Calculated properties

We ran HSE06 on Ni_Si in diamond cubic Si (space group Fd-3m) (charge -1, spin 1/2, about Cs symmetry, nucleus: Si with 1 Ni at 2.23 Å and 3 Si at 2.31 to 2.40 Å, 2.23 Å from the atom with the most spin) (remark: not the lowest state that a search found; the ground state is unsure) and found that its Voronoi spin population of the atom is -0.017 electrons, its s-projected spin magnetization within the atom's PAW sphere is -0.004 electrons, its p-orbital spin population in the atom's PAW sphere is -0.015 electrons and its d contribution to the site's PAW-sphere spin magnetisation is 0.003 electrons. When Va_In in cubic InP (space group F-43m) (charge 0, spin 1/2, about Cs symmetry, nucleus: P with 4 In at 2.54 to 2.62 Å, 6.15 Å from the atom with the most spin, mean of 2 alike) is calculated with r2SCAN on HSE06 geometries (remark: a lower, rearranged state exists; the state is in doubt), the Voronoi spin population of the atom is 0.038 electrons. When N_i in ZB GaAs (charge 0, spin 1/2, about C2v symmetry, nucleus: Ga with 4 As at 2.46 to 2.49 Å, 6.28 Å from the atom with the most spin, mean of 2 alike) is calculated with HSE06, the Voronoi spin population of the atom is 0.007 electrons, the s-projected spin magnetization within the atom's PAW sphere is 0.002 electrons and the p-orbital spin population in the atom's PAW sphere is 0.005 electrons. We ran PBEsol on HSE06 geometries on the Va_O–Va_O center in cubic Y2O3 (space group Ia-3) (charge +1, spin 1/2, about C2 symmetry, nucleus: Y with 5 O at 2.22 to 2.32 Å, 4.19 Å from the atom with the most spin, mean of 2 alike) and found that its Voronoi spin population of the atom is 0.110 electrons. We ran r2SCAN on HSE06 geometries on interstitial C in 4H-SiC (space group P63mc) (4H polytype, charge -1, spin 1/2, about Cs symmetry, nucleus: C with 4 Si at 1.86 to 1.89 Å, 2.79 Å from the atom with the most spin, mean of 2 alike) and found that its Voronoi spin population of the atom is 0.024 electrons. When the F_O–N_O center in m-HfO2 (charge +1, spin 1/2, on the O site with 3 Hf at a mean 2.08 Å and the O site with 3 Hf at a mean 2.08 Å, about C1 symmetry, nucleus: Hf with 6 O at 2.03 to 2.24 Å and 1 N at 2.18 Å, 2.18 Å from the atom with the most spin) is calculated with DD-PBE0 on HSE06 geometries (remark: this charge is never the stable one), the Voronoi spin population of the atom is -0.007 electrons. We ran HSE06 on the B_Si–B_Si center in beta-Si3N4 (charge -1, spin 1/2, about Cs symmetry, nucleus: Si with 4 N at 1.73 to 1.76 Å, 3.28 Å from the atom with the most spin, mean of 4 alike) and found that its Voronoi spin population of the atom is 0.000 electrons and its d contribution to the site's PAW-sphere spin magnetisation is 0.001 electrons. We ran HSE06 on Re_Si in α-quartz SiO2 (space group P3221) (charge -1, spin 2, about C2 symmetry, nucleus: Si with 4 O at 1.57 to 1.63 Å, 3.31 Å from the atom with the most spin, mean of 2 alike) (remark: the ground state is unsure) and found that its Voronoi spin population of the atom is 0.014 electrons, its s-projected spin magnetization within the atom's PAW sphere is 0.004 electrons, its p-orbital spin population in the atom's PAW sphere is 0.006 electrons and its d contribution to the site's PAW-sphere spin magnetisation is 0.005 electrons. When the Va_O–H_i center in HfZrO4 (space group Pc) (polar orthorhombic phase, Hf and Zr in alternate (001) planes, charge -2, spin 1/2, on the O site with 1 Hf and 2 Zr at a mean 2.11 Å, about C1 symmetry, nucleus: Hf with 1 H at 2.02 Å and 6 O at 2.03 to 2.19 Å, 3.7 Å from the atom with the most spin) is calculated with DD-PBE0 on HSE06 geometries, the Voronoi spin population of the atom is 0.015 electrons. When Va_O in monoclinic ZrO2 (space group P21/c) (charge -1, spin 1/2, on the O site with 4 Zr at a mean 2.21 Å, about C1 symmetry, nucleus: Zr with 7 O at 2.05 to 2.29 Å, 5.81 Å from the atom with the most spin) is calculated with PBEsol on HSE06 geometries, the Voronoi spin population of the atom is 0.020 electrons. When C_La in hexagonal La2O3 (space group P-3m1) (charge +3, spin 1, about C1 symmetry, nucleus: La with 7 O at 2.29 to 2.71 Å, 6.38 Å from the atom with the most spin) is calculated with PBEsol on HSE06 geometries (remark: a lower, rearranged state exists; not fully relaxed), the Voronoi spin population of the atom is 0.016 electrons. We ran DD-PBE0 on HSE06 geometries on Ga on Sn's site in rutile SnO2 (space group P42/mnm) (charge +1, spin 1, about C2v symmetry, nucleus: Sn with 6 O at 2.02 to 2.19 Å, 2.19 Å from the atom with the most spin, mean of 2 alike) and found that its Voronoi spin population of the atom is -0.006 electrons. When the C_O–N_O center in α-Al2O3 (space group R-3c) (charge +1, spin 1, about C1 symmetry, nucleus: C with 1 N at 1.37 Å and 3 Al at 2.02 to 2.14 Å, part of the defect and with the most spin) is calculated with r2SCAN on HSE06 geometries (remark: the ground state is unsure), the Voronoi spin population of the atom is 1.034 electrons. We ran HSE06 on F_C in diamond (C) (charge +2, spin 1/2, about C3v symmetry, nucleus: F with 1 C at 1.46 Å, part of the defect, 1.95 Å from the atom with the most spin) and found that its Voronoi spin population of the atom is 0.064 electrons, its s-projected spin magnetization within the atom's PAW sphere is 0.030 electrons and its p-orbital spin population in the atom's PAW sphere is 0.001 electrons. We ran r2SCAN on HSE06 geometries on the Va_O–H_i center in sinoite (Si2N2O) (charge -2, spin 1/2, about C1 symmetry, nucleus: Si with 1 O at 1.64 Å and 3 N at 1.70 to 1.74 Å, 4.66 Å from the atom with the most spin) and found that its Voronoi spin population of the atom is 0.014 electrons.